Simulation summary

At the r2SCAN level, PtPdMn4 in Amm2 (remark: doubtful: the run may have ended in a false, metastable or unconverged electronic or spin state) shows a density of states within about 0.2 eV of the Fermi level of 0.905 states/eV per atom, a spin polarisation near the Fermi level of 7.16 % and a largest spin moment on one atom of 3.493 μB.

At the r2SCAN level, ScB6As7 in R3 shows a mean electron effective mass of 0.72 electron masses.

According to HSE06, SiSn in I-4 (+1.6% biaxial strain in the (001) plane) has a calculated smallest direct gap of 1.251 eV, an energy relative to the unstrained cell of 4.837 meV/atom and a mean in-plane stress, positive in tension of 1.767 GPa.

At the AM05 level, Al2SSe2 in I41md shows a mean electron effective mass of 0.35 electron masses.

According to LDA, NbBa2O4 in I4/mmm has a density of states within about 0.2 eV of the Fermi level of 0.358 states/eV per atom.

According to HSE06, NiPd2CoFe4 in I4/mmm (ε_biax = +1.2% in the (001) plane) has a density of states within about 0.2 eV of the Fermi level of 0.352 states/eV per atom, a spin polarisation near the Fermi level of -50.55 % and a largest spin moment on one atom of 3.297 μB.

According to PBEsol, InCr2C in P63/mmc has a net magnetic moment of 0.33 μB per atom.

According to HSE06, PtNiCo2Hf4 in Pm has a calculated band gap of 0.00 eV.